G0W0@ωB97X-D3(BJ)//ωB97X-D3(BJ) gives gaseous PtCl2(cod) (name: dichloro(1,5-cyclooctadiene)platinum) (remark: not checked against measurements) a binding energy of occupied level 1 (counted from the highest, with levels of like energy grouped) of 9.2 eV, a binding energy of occupied level 2 (counted from the highest, with levels of like energy grouped) of 9.6 eV, a binding energy of occupied level 3 (counted from the highest, with levels of like energy grouped) of 9.7 eV, a binding energy of occupied level 4 (counted from the highest, with levels of like energy grouped) of 9.8 eV, a binding energy of occupied level 5 (counted from the highest, with levels of like energy grouped) of 10.6 eV and a binding energy of occupied level 6 (counted from the highest, with levels of like energy grouped) of 10.9 eV.
ωB97X-D3(BJ) predicts that gaseous SbCl2(NEt2)⁻ (doublet, anion of: dichloro(diethylamido)antimony) has a shortest Sb-Cl distance (center to ligand) of 2.605 Å, a longest Sb-Cl distance (center to ligand) of 2.639 Å, a Sb-N distance of 2.028 Å, a Cl-Sb-Cl angle of 171 degrees, a smallest Cl-Sb-N angle of 88 degrees and a largest Cl-Sb-N angle of 91 degrees.
ωB97M-V//ωB97X-D3(BJ) gives the gas-phase dissociative ionization e⁻ + VEt4 → VEt3⁺ (rearranged) + C2H5 + 2 e⁻ (remark: not checked against measurements) a thermochemical threshold energy at 0 K of 8.26 eV.
r2SCAN ΔSCF on r2SCAN+rVV10 geometries predicts that a Si atom (bonded to H and 3 Cl, and to N of the surface) of intact adsorbed SiHCl3 on bare AlN(10-10) (coverage 1.08 per nm²) (remark: its lab check passed, but had no case like this; partly dissociated, with a bond stretched by over 18%; at best metastable, as a reacted form is lower) has a core-level Si 2p3/2 binding energy (from the vacuum level of the adsorbate-free surface, calibrated to one measured line) of 107.97 eV.
r2SCAN predicts that an In atom (bonded to 5 O and 1 H; to 6 O without the defect; 2.04 Å from the defect) at an O vacancy holding one H (charge -1; as H on metal; the missing O was bonded to 3 In and 1 Zn; nearest metals In at 1.8 Å, In at 2.2 Å, Zn at 2.2 Å, In at 2.3 Å and Zn at 3.7 Å) in amorphous In-Ga-Zn-O (In:Ga:Zn = 2:1:2) (remark: not checked against measurements; a learned potential made the glass; it may ionize in a larger cell; metals trap two of the electrons, and in HSE06 such forms are almost never as stable as charge +1; without the cell's charged background, about 0.2 eV higher per unit of positive charge; with the core hole its sign may differ) has an initial-state In 1s binding-energy shift (relative to its element's mean in the defect-free film) of -0.04 eV and an initial-state In 1s binding-energy shift (relative to the same atom without the defect) of 0.27 eV.
binary-encounter-Bethe (BEB) theory on G0W0 levels//ωB97X-D3(BJ) predicts that gaseous PtMe3 (name: trimethylplatinum) (remark: not checked against measurements) has an electron-impact ionization rate coefficient (Maxwellian electrons, kT = 2 eV) of 8.1e-16 m³/s, an electron-impact ionization rate coefficient (Maxwellian electrons, kT = 3 eV) of 5.4e-15 m³/s, an electron-impact ionization rate coefficient (Maxwellian electrons, kT = 5 eV) of 3e-14 m³/s and an electron-impact ionization rate coefficient (Maxwellian electrons, kT = 10 eV) of 1.4e-13 m³/s.
HISS gives C_{O} in corundum (Al2O3) (total spin moment of 1 μB in the +1 charge state and 2 μB in the 0 charge state) (remark: one charge is never the lowest (negative U); a lower electronic state was found; one vibration describes it poorly; such values missed their lab check) a Huang Rhys factor (charge +1, from the geometry of charge 0) of 23, an effective phonon energy (charge +1, along the +1/0 configuration coordinate) of 82 meV, a Huang Rhys factor (charge 0, from the geometry of charge +1) of 97 and an effective phonon energy (charge 0, along the +1/0 configuration coordinate) of 55 meV.
PBEsol predicts that the band of the twist of CH2 bonded to two C (mixed with the rock of CH3 bonded to C; one mode per cell) at the reacting site before the step O-Ru(EtCp)* + N2H4 → O-Ru(NHNH2)* + EtCpH (earlier: Ru(EtCp)(dmpd) binds at O-H and loses dmpd as Hdmpd; dmpd = 2,4-dimethylpentadienyl) on α-cristobalite SiO2(101) slab bearing 4.9 single silanols (≡Si-OH) per square nanometer of surface (1.6 nm² per periodic cell) (remark: not checked against measurements; another conformer than in r2SCAN+rVV10) has an infrared intensity (per cell, field normal to the surface) of 0.1 km/mol.
RPBE//r2SCAN+rVV10 predicts that the etch step H(g) → H (on its neighbour Si), with the surface's Ge-Si parted (the first reaction of H• near the Ge-Si dimer bond of (*Si)2(*SiF)GeF) on Si0.5Ge0.5(100)-(2×1) surface, each dimer atom capped by one F (near the site: one Si atom starts bonded to F at 1.59, Ge at 2.38, Ge at 2.39, Ge at 2.46 Å, 1.22 nm² cell) (remark: not checked against measurements; its electronic state is in doubt; one random arrangement of the alloy) has a reaction energy (from the separated reactants to the product) of -1.25 eV.
r2SCAN molecular dynamics gives a recoiling O atom in HfO2 (baddeleyite, monoclinic, a < b < c, β = 99°, PKA with 3 Hf nearest bonded neighbours, 192 atoms, 0 K, PKA [0.28 -0.91 -1], angle to a bonded-neighbour direction 45°, impact parameter 0.3 Å relative to the O atom 2.5 Å ahead, E_R = 39.1 eV, single trajectory) (remark: the pseudopotentials are a few % off in the closest collision) a kinetic energy of the struck atom (at 27.53 fs) of 0.34 eV, a kinetic energy of the struck atom (at 41.39 fs) of 0.11 eV, a kinetic energy of the struck atom (at 61.7 fs) of 0.39 eV, a kinetic energy of the struck atom (at 92.96 fs) of 1.27 eV, a kinetic energy of the struck atom (at 140.1 fs) of 0.12 eV and a kinetic energy of the struck atom (at 209.31 fs) of 0.01 eV.
HSE06 ΔSCF on r2SCAN geometries predicts that a Ga atom (neighbours O at 1.82, 1.89 and 1.91 Å; H at 1.57 Å; nearest metal In at 2.96 Å; 1.57 Å from the defect) at an O vacancy holding one H (charge -1; as H on metal; the missing O was bonded to 2 In, 1 Ga and 1 Zn; nearest metals In at 2.1 Å, Zn at 2.1 Å, Ga at 2.3 Å, In at 2.9 Å and Ga at 3.4 Å) in amorphous In-Ga-Zn-O (In:Ga:Zn = 2:3:1) (remark: not checked against measurements; a learned potential made the glass; it may ionize in a larger cell; metals trap two of the electrons, and in HSE06 such forms are almost never as stable as charge +1; without the cell's charged background, about 0.2 eV higher per unit of positive charge) has a core-level Ga 2p binding-energy shift (relative to its element's mean in the defect-free film) of -0.36 eV.
DD-PBE0 on HSE06 geometries predicts that the Pt_{Si}–Sb_{Si} pair in diamond cubic Si (charge 0, spin 1/2, about Cs symmetry, nucleus: Si with 3 Si at 2.33 to 2.35 Å and 1 Sb at 2.53 Å, 4.07 Å from the atom with the most spin) has a net spin on the atom (in its Voronoi cell) of 0.033 electrons.
r2SCAN+rVV10 gives Ca/Ge co-doped rocksalt GaN with 12.5% Ca and 12.5% Ge on the cation sites (fully relaxed, single Ga36Ca6Ge6N48 SQS) an effective coordination number of N of 4.1 and a mean bond length of N of 2.029 Å.
RPBE//rev-vdW-DF2 predicts that the decomposition of MoOBr2* to MoOBr* + Br* over silicon-terminated Mo3Si(110) with preadsorbed oxygen (11.8 atoms/nm²) (slab cell with a surface area of 1.35 nm²) (remark: the surface itself rearranges; the layer rearranges into a higher form than its reference, and a lower one may exist; the layer has a lower arrangement that the search missed; the saddle has no imaginary mode on a rigid slab) has an activation barrier from the adsorbed reactant of 0.08 eV.
r2SCAN+rVV10 predicts that a wurtzite AlN(0001) film sandwiched between two Pt(111) electrodes under short-circuit boundary conditions (8 cation planes thick, fcc Pt strained to fit the film, abrupt single-domain model, with 1/3 N added for each outermost cation at its top interface, polarized toward the top interface, planes counted from the interface that the polarization points away from) (remark: not checked against measurements; an electrode reconstructed) has a density of states at the Fermi level in cation plane 7 of 0.0017 per eV per cation and a density of states at the Fermi level in cation plane 8 of 0.0082 per eV per cation.
HSE06 gives Ir_{Al} in cubic AlP a distance from the Ir atom to its nearest neighbour, P (charge +2) of 2.27 Å, a displacement of the Ir atom from the lattice site (charge +2) of 0.05 Å, a distance from the Ir atom to its nearest neighbour, P (charge +1) of 2.29 Å, a displacement of the Ir atom from the lattice site (charge +1) of 0.06 Å, a distance from the Ir atom to its nearest neighbour, P (charge 0) of 2.29 Å and a displacement of the Ir atom from the lattice site (charge 0) of 0.21 Å.
r2SCAN gives a Zn atom (bonded to 3 O and 1 H; to 4 O without the defect; 1.74 Å from the defect) at an O vacancy holding one H (charge +1; as H on metal; the missing O was bonded to 1 Ga and 3 Zn; nearest metals Zn at 1.7 Å, Zn at 2.1 Å, Ga at 2.7 Å, Zn at 2.7 Å and Ga at 3.5 Å) in amorphous In-Ga-Zn-O (In:Ga:Zn = 1:3:6) (remark: not checked against measurements; a learned potential made the glass; without the cell's charged background, about 0.2 eV higher per unit of positive charge; with the core hole its sign may differ) an initial-state Zn 1s binding-energy shift (relative to its element's mean in the defect-free film) of 0.73 eV and an initial-state Zn 1s binding-energy shift (relative to the same atom without the defect) of 0.34 eV.
HSE06 ΔSCF predicts that an Al atom (bonded to 2 O at 1.77 to 1.79 Å, 1 C at 1.97 Å and 1 Al at 2.59 Å; 2.0 Å from the defect's centre; 1.1 Å into the amorphous Al2O3 from the interface at the C face (000-1) of 4H-SiC) at an O vacancy (charge -1; spin moment 1 μB; 1.8 Å into the amorphous Al2O3 from the interface at the C face (000-1) of 4H-SiC) in a stack of Al2O3 layer on the 4H-SiC(0001) surface (remark: atoms' shifts narrowly missed their lab check; one small model of the interface; the mean of any spin-split line; the frozen core made Al's shifts 12% off in test molecules) has a core-level Al 2p binding-energy shift (relative to the mean line inside the amorphous Al2O3 without the defect) of -2.05 eV.
r2SCAN gives AlN (P63mc) with C on 6.25% of the Al sites (3.0×10²¹ cm⁻³) (periodic array of neutral dopants, at the undoped r2SCAN lattice, a competing form, site symmetry 3m) (remark: not checked against measurements) an energy relative to the preferred form with site symmetry m of 1.05 eV, a mean nearest-neighbor distance of C of 1.721 Å, a shortest nearest-neighbor distance of C of 1.415 Å, a longest nearest-neighbor distance of C of 2.640 Å, a displacement of C from the lattice site of 0.47 Å and a magnetic moment per dopant of 1 μB.
HSE06 on r2SCAN geometries predicts that CdTe (F-43m) with Br on 6.25% of the Te sites (9.0×10²⁰ cm⁻³) (periodic array of neutral dopants, at the undoped r2SCAN+rVV10 lattice, no spin-orbit coupling) (remark: not checked against measurements) has a shift of the valence band edge on doping (aligned at the host's cores) of -0.116 eV, a spectral weight kept by the valence band edge of 93 %, a share of the valence band edge on Br of 0.9 %, a shift of the conduction band edge on doping (aligned at the host's cores) of -0.241 eV, a spectral weight kept by the conduction band edge of 96 % and a share of the conduction band edge on Br of 2.1 %.
RPBE on rescaled r2SCAN geometries predicts that a free-standing 0.65 nm thick (11-20) film of MoP (P-6m2, hexagonal) (thickness: 4 atomic layers, top-side adsorbate: ordered N at 5.6 atoms/nm², temperature: 300 K, transport direction: [1-100]) (remark: not checked against measurements; functionals differ widely on its moments) has a ballistic conductance per width (Fermi level shifted by -0.2 eV) of 3.27 G₀/nm, a ballistic conductance per width (Fermi level shifted by -0.1 eV) of 3.29 G₀/nm, a ballistic conductance per width (Fermi level shifted by +0.1 eV) of 3.15 G₀/nm and a ballistic conductance per width (Fermi level shifted by +0.2 eV) of 3.62 G₀/nm.
r2SCAN ΔSCF gives the O_{P}–v_{Ga} pair in zinc-blende GaP (F-43m, cubic) (charge -2, atom: P with 3 Ga at 2.31 to 2.32 Å, 2.1 Å from the defect) (remark: such values missed their lab check, which had only other elements; one k-point can split like atoms by about 0.3 eV) a core-level P 2p binding-energy shift (relative to the perfect crystal) of -1.42 eV, an initial-state part of the P 2p shift (relative to the perfect crystal) of -1.42 eV and a final-state (screening) part of the P 2p shift (relative to the perfect crystal) of 0.00 eV.
r2SCAN predicts that O-substituted cubic BN (F-43m) ([O] = 2.7×10²¹ cm⁻³, 3.12% of N sites) (regularly spaced neutral dopants, constrained to the pristine r2SCAN cell, no SO coupling) (remark: the same calculation in HSE06 missed its lab check) has a calculated change in the band gap on doping (between the host-like band edges) of -0.013 eV.
HSE06 gives a regular Si-Si bond near the interface of SiO2 on relaxed Si0.25Ge0.75(001) (0.4 Å into the Si0.25Ge0.75 from interface 1, at a site bonded to 1 Ge + 1 O + 2 Si, Fermi level at the VBM of Si0.25Ge0.75) (remark: one site in one model; not checked against measurements) a formation energy from the neutral site as built (charge 0) of 0.00 eV.